bare Ru(0001), surface Ru atom (bonded to 9 Ru, and to Al of the adsorbate; level with the adsorbate-free surface's top heavy atom; one of 2 alike) beside reacted AlMe2(OiPr) (split into C4H10AlO (on Ru) and CH3 (on Ru)), coverage 0.99 per nm²; r2SCAN ΔSCF on r2SCAN+rVV10 geometries (remark: its lab check passed, but had no case like this; other products may be lower); binding energy of the Ru 3d5/2 photoemission line (zero at the Fermi level, calibrated using one measured line) 279.55 eV; Ru 3d5/2 chemical shift referenced to the substrate's own Ru 3d5/2 line -0.45 eV; initial-state Ru 3d5/2 chemical shift referenced to the substrate signal -0.41 eV; final-state contribution to the Ru 3d5/2 core-level shift relative to the substrate peak -0.04 eV
clean RuAl(110), surface Ru atom (bonded to 6 Al and 4 Ru, and to C of the adsorbate; 0.1 Å above the adsorbate-free surface's top heavy atom; one of 2 alike) beside reacted Mo(CO)6 (split into C5MoO5 (on Al and Ru) and CO (on Al and Ru)), surface coverage 1.00 nm⁻²; r2SCAN ΔSCF on r2SCAN+rVV10 geometries (remark: its lab check passed, but had no case like this; its calibration, in a metal, may not carry over; other products may be lower); binding energy of the Ru 3d5/2 photoemission line (zero at the Fermi level, calibrated using one measured line) 278.70 eV